Simulation summary

Task: estimate the r2SCAN+rVV10 result for Zn₃Sb₂(NH₃)₁₂S₈·2NH₃ (#2).
Answer: principal EFG component Vzz at the Sb site 8.97 ×10²¹ V/m², EFG asymmetry (Sb) 0.52, magnitude of the Sb quadrupole coupling constant 118 MHz and highest nuclear quadrupole resonance frequency of antimony 33.7 MHz

Q: What does DFT (r2SCAN) give for La₂PdCu₅ (#63)?
A: The mean Bader charge on lanthanum atoms is 1.49 e, the mean Bader charge on palladium atoms is -1.14 e and the mean Bader charge on copper atoms is -0.37 e.

Task: estimate the DFT (r2SCAN) result for LaCm₂N₃ (#12).
Answer: principal EFG component Vzz at the La site -2.03 ×10²¹ V/m², EFG asymmetry (La) 0.11, magnitude of the La quadrupole coupling constant 10.1 MHz and highest nuclear quadrupole resonance frequency of lanthanum 2.16 MHz

Task: estimate the DFT (r2SCAN) result for RbSb(CO₃)₂ (#15).
Answer: formation enthalpy -1.5 eV atom⁻¹

Task: estimate the DFT (r2SCAN) result for Sc₂Rh₂GaAl₃ (#8).
Answer: interband part of Im ε(ω) at a photon energy of 3 eV 13 and interband part of Im ε(ω) at a photon energy of 5 eV 8.2

Task: estimate the DFT (r2SCAN) result for Y₃Mg₂Pd₂ (#65).
Answer: ρλ along the worst axis 26.2 ×10⁻¹⁶ Ω m² and spin polarization of the current -12 %

Q: What does r2SCAN+rVV10 give for Y3Sb2Te (P-3m1)?
A: The G is 40.3 GPa, the elastic modulus is 100 GPa, the ν is 0.24, the mass density is 6.00 g/cm3, the bulk modulus B is 65.5 GPa and the A^U is 1.2.

Q: What does r2SCAN+rVV10 shifted to the HSE06 gap give for CsDy₂Ag₃Te₅ (#63) (remark: 4f levels left out)?
A: The calculated onset–gap separation (E_onset − E_gap) is 0.46 eV, the lowest photon energy with direct absorption coefficient α_dir ≥ 10 μm⁻¹ is 2.53 eV, the direct absorption coefficient at 589 nm is 1.2 per μm and the ideal solar cell efficiency for a 0.5 μm thick absorber with direct absorption only is 16.5 %.

Q: What does DFT (r2SCAN) give for YRhB₄ (#139)?
A: The principal EFG component Vzz at the Rh site is 3.99 ×10²¹ V/m² and the EFG asymmetry (Rh) is 0.14.

Task: estimate the DFT (r2SCAN) result for LaGdCu2O2S2 (P4mm).
Answer: spacing between the uppermost valence band and the next one of like spin 0.00 eV

Q: What does DFT (r2SCAN) give for HfNbC₂ (#123)?
A: The Hf-5d N(EF) per eV per Hf atom is 0.25, the Nb-4d N(EF) per eV per Nb atom is 0.52 and the C-2p N(EF) per eV per C atom is 0.16.

Task: estimate the r2SCAN+U shifted to the HSE06 gap result for HgFeHF₆ (#1).
Answer: static index of refraction (electronic only) 1.60, optical permittivity ε_opt 2.57, refractive index at a wavelength of 589 nm 1.63, double refraction at long wavelengths 0.055, birefringence value (Δn) at λ = 589 nm 0.061 and Abbe no. 35

Q: What does DFT (r2SCAN) give for FeRh₄Pt (#123)?
A: The average volume per atom is 14 Å3/atom.

Task: estimate the DFT (r2SCAN) result for Fe₆CoGe (#166).
Answer: magnetic moment on the cobalt atom 2.04 Bohr magnetons and magnetic moment on the germanium atom -0.07 Bohr magnetons

Task: estimate the r2SCAN+rVV10 shifted to the HSE06 gap result for C₁₆H₉N₃O₂ (#9).
Answer: static index of refraction (electronic only) 1.92, optical permittivity ε_opt 3.67, refractive index at a wavelength of 589 nm 2.02, double refraction at long wavelengths 0.507, birefringence value (Δn) at λ = 589 nm 0.613 and Abbe no. 9.9

Task: estimate the DFT (r2SCAN) result for Li4RhIrGa2 (P-4m2).
Answer: principal EFG component Vzz at the Ga site 1.35 ×10²¹ V/m², EFG asymmetry (Ga) 0.91, magnitude of the Ga quadrupole coupling constant 5.57 MHz and highest nuclear quadrupole resonance frequency of gallium 3.14 MHz

Q: What does DFT (r2SCAN) give for Ba₂ZnSc(BO₃)₃ (#2)?
A: The average volume per atom is 13 Å3/atom.

Q: What does DFT (r2SCAN) give for YbCo2Al8 (Pbam)?
A: The mean Yb Bader volume is 16.5 Å^3, the mean Co Bader volume is 31.0 Å^3 and the mean Al Bader volume is 11.7 Å^3.

Q: What does DFT (r2SCAN) give for SrCa₂Al₂Ge₂ (#71)?
A: The principal EFG component Vzz at the Ge site is 0.79 ×10²¹ V/m², the EFG asymmetry (Ge) is 0.03, the magnitude of the Ge quadrupole coupling constant is 3.74 MHz and the highest nuclear quadrupole resonance frequency of germanium is 0.623 MHz.

Q: What does DFT (r2SCAN) give for Fe₃Co₄Al (#123)?
A: The real part of the dielectric function at 633 nm is 0.33 and the ε″(633 nm) is 26.

Q: What does DFT (r2SCAN) give for MgCu₂Al₅ (#71)?
A: The intraband plasma frequency is 6.56 eV, the r.m.s. Fermi speed is 10.1 ×10⁵ m/s, the interconnect figure of merit ρλ is 12.3 ×10⁻¹⁶ Ω m², the lowest plasma frequency ωp is 5.80 eV, the plasma frequency along the direction where it is highest is 7.33 eV and the best-axis ρλ is 9.95 ×10⁻¹⁶ Ω m².

Task: estimate the DFT (r2SCAN) result for La12Ir5Pt2 (C2/m).
Answer: g(EF) 0.78 per eV per atom

Q: What does DFT (r2SCAN) give for NaLiNpS3 (P21/m)?
A: The principal EFG component Vzz at the Na site is 0.25 ×10²¹ V/m², the EFG asymmetry (Na) is 0.85, the magnitude of the Na quadrupole coupling constant is 0.623 MHz, the highest nuclear quadrupole resonance frequency of sodium is 0.347 MHz, the principal EFG component Vzz at the Li site is 0.067 ×10²¹ V/m² and the EFG asymmetry (Li) is 0.10.

Task: estimate the DFT (r2SCAN) result for TiAg₂ (#129).
Answer: g(EF) 0.53 per eV per atom